BaPbBr₂Cl₂ [Pmc2₁, No. 26]
functional: a learned potential, harmonic, on a structure that the potential relaxed and DFT didn't
lowest Γ-point optical phonon frequency from a machine-learned potential (negative if imaginary): -22 cm^-1
MLIP highest zone-center phonon frequency without the non-analytical correction: 204 cm^-1
lowest phonon frequency at cell-doubling wavevectors from a machine-learning potential (negative if imaginary): -19 cm^-1
imaginary soft-mode frequency from an ML potential (most negative value, 0 if none): -22 cm^-1
maximum phonon frequency (machine-learning potential): 226 cm^-1

Pb₂SnF₆ [Pcca, No. 54]
functional: a learned potential, harmonic, on a structure that the potential relaxed and DFT didn't
lowest Γ-point optical phonon frequency from a machine-learned potential (negative if imaginary): -67 cm^-1
MLIP highest zone-center phonon frequency without the non-analytical correction: 457 cm^-1
lowest phonon frequency at cell-doubling wavevectors from a machine-learning potential (negative if imaginary): -67 cm^-1
imaginary soft-mode frequency from an ML potential (most negative value, 0 if none): -67 cm^-1
maximum phonon frequency (machine-learning potential): 475 cm^-1

KTlP₂Se₆ [Imm2, No. 44], element: Tl
functional: a learned potential, harmonic, on a structure that the potential relaxed and DFT didn't
lowest Γ-point optical phonon frequency from a machine-learned potential (negative if imaginary): -11 cm^-1
MLIP highest zone-center phonon frequency without the non-analytical correction: 513 cm^-1
lowest phonon frequency at cell-doubling wavevectors from a machine-learning potential (negative if imaginary): -22 cm^-1
imaginary soft-mode frequency from an ML potential (most negative value, 0 if none): -22 cm^-1
maximum phonon frequency (machine-learning potential): 526 cm^-1

Y2ReTc3 [P63/mmc]
functional: PET-OMAD, harmonic, on a structure that the potential relaxed and DFT didn't
lowest Γ-point optical phonon frequency from a machine-learned potential (negative if imaginary): 71 cm^-1
MLIP highest zone-center phonon frequency without the non-analytical correction: 246 cm^-1
lowest phonon frequency at cell-doubling wavevectors from a machine-learning potential (negative if imaginary): 36 cm^-1
imaginary soft-mode frequency from an ML potential (most negative value, 0 if none): 0 cm^-1
maximum phonon frequency (machine-learning potential): 246 cm^-1
average phonon frequency from a machine-learning interatomic potential: 147 cm^-1

W₂Te₃O₁₅ [R3̄c, No. 167], element: Te
functional: a learned potential, harmonic, on a structure that the potential relaxed and DFT didn't
lowest Γ-point optical phonon frequency from a machine-learned potential (negative if imaginary): 74 cm^-1
MLIP highest zone-center phonon frequency without the non-analytical correction: 1003 cm^-1
lowest phonon frequency at cell-doubling wavevectors from a machine-learning potential (negative if imaginary): 37 cm^-1
imaginary soft-mode frequency from an ML potential (most negative value, 0 if none): 0 cm^-1
maximum phonon frequency (machine-learning potential): 1003 cm^-1
average phonon frequency from a machine-learning interatomic potential: 423 cm^-1

Cs2GaIBr6 [P-421c]
functional: a learned potential, harmonic, on a structure that the potential relaxed and DFT didn't
lowest Γ-point optical phonon frequency from a machine-learned potential (negative if imaginary): -14 cm^-1
MLIP highest zone-center phonon frequency without the non-analytical correction: 304 cm^-1
lowest phonon frequency at cell-doubling wavevectors from a machine-learning potential (negative if imaginary): -13 cm^-1
imaginary soft-mode frequency from an ML potential (most negative value, 0 if none): -14 cm^-1
maximum phonon frequency (machine-learning potential): 309 cm^-1

Pb₂Si₃O₈ [I4̄3m, No. 217]
functional: a learned potential, harmonic, on a structure that the potential relaxed and DFT didn't
lowest Γ-point optical phonon frequency from a machine-learned potential (negative if imaginary): 48 cm^-1
MLIP highest zone-center phonon frequency without the non-analytical correction: 1209 cm^-1
lowest phonon frequency at cell-doubling wavevectors from a machine-learning potential (negative if imaginary): 36 cm^-1
imaginary soft-mode frequency from an ML potential (most negative value, 0 if none): 0 cm^-1
maximum phonon frequency (machine-learning potential): 1217 cm^-1
average phonon frequency from a machine-learning interatomic potential: 456 cm^-1

K₂PtO [P4/mmm, No. 123]
functional: PET-MAD, harmonic (on a structure that the potential relaxed and DFT didn't)
lowest Γ-point optical phonon frequency from a machine-learned potential (negative if imaginary): 36 cm^-1
MLIP highest zone-center phonon frequency without the non-analytical correction: 711 cm^-1
lowest phonon frequency at cell-doubling wavevectors from a machine-learning potential (negative if imaginary): -15 cm^-1
imaginary soft-mode frequency from an ML potential (most negative value, 0 if none): -15 cm^-1
maximum phonon frequency (machine-learning potential): 737 cm^-1

MgGa₂Br₈ [C2/m, No. 12]
functional: a learned potential, harmonic, on a structure that the potential relaxed and DFT didn't
lowest Γ-point optical phonon frequency from a machine-learned potential (negative if imaginary): 36 cm^-1
MLIP highest zone-center phonon frequency without the non-analytical correction: 317 cm^-1
lowest phonon frequency at cell-doubling wavevectors from a machine-learning potential (negative if imaginary): 12 cm^-1
imaginary soft-mode frequency from an ML potential (most negative value, 0 if none): 0 cm^-1
maximum phonon frequency (machine-learning potential): 330 cm^-1
average phonon frequency from a machine-learning interatomic potential: 134 cm^-1

KLiSO₄ (lithium potassium sulphate) [P3, No. 143]
functional: a learned potential, harmonic, on a structure that the potential relaxed and DFT didn't
lowest Γ-point optical phonon frequency from a machine-learned potential (negative if imaginary): 66 cm^-1
MLIP highest zone-center phonon frequency without the non-analytical correction: 1231 cm^-1
lowest phonon frequency at cell-doubling wavevectors from a machine-learning potential (negative if imaginary): -27 cm^-1
imaginary soft-mode frequency from an ML potential (most negative value, 0 if none): -27 cm^-1
maximum phonon frequency (machine-learning potential): 1278 cm^-1

Zr3Ru3As2P [P-62m]
functional: a learned potential, harmonic, on a structure that the potential relaxed and DFT didn't
lowest Γ-point optical phonon frequency from a machine-learned potential (negative if imaginary): 65 cm^-1
MLIP highest zone-center phonon frequency without the non-analytical correction: 344 cm^-1
lowest phonon frequency at cell-doubling wavevectors from a machine-learning potential (negative if imaginary): 52 cm^-1
imaginary soft-mode frequency from an ML potential (most negative value, 0 if none): 0 cm^-1
maximum phonon frequency (machine-learning potential): 366 cm^-1
average phonon frequency from a machine-learning interatomic potential: 191 cm^-1

NaCa₂N [P3̄m1, No. 164]
functional: a learned potential, harmonic, on a structure that the potential relaxed and DFT didn't
lowest Γ-point optical phonon frequency from a machine-learned potential (negative if imaginary): 39 cm^-1
MLIP highest zone-center phonon frequency without the non-analytical correction: 385 cm^-1
lowest phonon frequency at cell-doubling wavevectors from a machine-learning potential (negative if imaginary): 18 cm^-1
imaginary soft-mode frequency from an ML potential (most negative value, 0 if none): 0 cm^-1
maximum phonon frequency (machine-learning potential): 473 cm^-1
average phonon frequency from a machine-learning interatomic potential: 212 cm^-1

CsCu₂SCl [R3̄m, No. 166], element: Cu
functional: PET-OMAD, harmonic (on a structure that the potential relaxed and DFT didn't)
lowest Γ-point optical phonon frequency from a machine-learned potential (negative if imaginary): 32 cm^-1
MLIP highest zone-center phonon frequency without the non-analytical correction: 430 cm^-1
lowest phonon frequency at cell-doubling wavevectors from a machine-learning potential (negative if imaginary): 6 cm^-1
imaginary soft-mode frequency from an ML potential (most negative value, 0 if none): 0 cm^-1
maximum phonon frequency (machine-learning potential): 430 cm^-1
average phonon frequency from a machine-learning interatomic potential: 145 cm^-1

HfIrGe [P6̄2m, No. 189]
functional: a learned potential, harmonic, on a structure that the potential relaxed and DFT didn't
lowest Γ-point optical phonon frequency from a machine-learned potential (negative if imaginary): 14 cm^-1
MLIP highest zone-center phonon frequency without the non-analytical correction: 268 cm^-1
lowest phonon frequency at cell-doubling wavevectors from a machine-learning potential (negative if imaginary): 44 cm^-1
imaginary soft-mode frequency from an ML potential (most negative value, 0 if none): 0 cm^-1
maximum phonon frequency (machine-learning potential): 282 cm^-1
average phonon frequency from a machine-learning interatomic potential: 154 cm^-1

LiNbH₆Si₂O₁₀ [P1, No. 1]
functional: a learned potential, harmonic, on a structure that the potential relaxed and DFT didn't
lowest Γ-point optical phonon frequency from a machine-learned potential (negative if imaginary): 54 cm^-1
MLIP highest zone-center phonon frequency without the non-analytical correction: 3887 cm^-1
lowest phonon frequency at cell-doubling wavevectors from a machine-learning potential (negative if imaginary): 39 cm^-1
imaginary soft-mode frequency from an ML potential (most negative value, 0 if none): 0 cm^-1
maximum phonon frequency (machine-learning potential): 3889 cm^-1
average phonon frequency from a machine-learning interatomic potential: 835 cm^-1

SiP₂O₇ (silicon diphosphate) [P6₃/m, No. 176]
functional: a learned potential, harmonic, on a structure that the potential relaxed and DFT didn't
lowest Γ-point optical phonon frequency from a machine-learned potential (negative if imaginary): 97 cm^-1
MLIP highest zone-center phonon frequency without the non-analytical correction: 1331 cm^-1
lowest phonon frequency at cell-doubling wavevectors from a machine-learning potential (negative if imaginary): 42 cm^-1
imaginary soft-mode frequency from an ML potential (most negative value, 0 if none): -43 cm^-1
maximum phonon frequency (machine-learning potential): 1342 cm^-1
lab value: SiP2O7 (cubic, Pa-3): highest zone-centre phonon 1234 cm⁻¹ (polycrystal, Ag mode, Raman spectroscopy)